Calculated properties

| formula | space group | system | functional | remark | result | experiment |
|---|---|---|---|---|---|---|
| SnZnIrRu | P4mm, #99 | (110) slab, 4.4 Å slab | DFT-PBE | - | work function 4.4 eV | - |
| C54 TiSi2 | Fddd | (001) surface, 12.8 Å film | DFT-PBEsol | - | work function 3.7 eV | TiSi2 (Fddd): work function = 4 eV (approximate mid-value of reported values) |
| MoWSe2Te2 | Cm, #8 | sheet, 2-layer-thick film | HSE06@PBE | - | electron affinity 3.5 eV | - |
| MgGeN2 (magnesium germanium nitride) | R3m, #160 | neutral interstitial N, supercell of 28 atoms | DFT-HSE06 | - | calculated gap between filled and empty levels 1.464 eV; net spin moment of the cell 1 μB; largest spin moment on one atom 0.331 μB | - |
| HgBa | Pm-3m, #221 | (110) slab, 8.7 Å slab | DFT-PBE | doubtful: it includes the strain energy of another functional's geometry | surface energy 0.4 J/m2 | - |
| Pt8Ti | I4/mmm, #139 | - | DFT-PBEsol | - | density of states within about 0.4 eV of the Fermi level 0.823 states/eV per atom | - |
| ordered Mg0.4Zn0.6S | Cm, #8 | neutral Zn vacancy defect (site 2 of 3), supercell of 30 atoms | DFT-PBEsol | doubtful: the moment doesn't fit the electron count, so bands are partly filled on this k-mesh | net spin moment of the cell 1.462 μB; largest spin moment on one atom 0.198 μB | - |
| Zn2HgCd2S5 | R3m, #160 | Ag-for-Zn substitution (site 2 of 2), substituted fraction x = 1/8 | MACE-MPA-0 (machine-learned potential) | - | substitution energy 1.5 eV | - |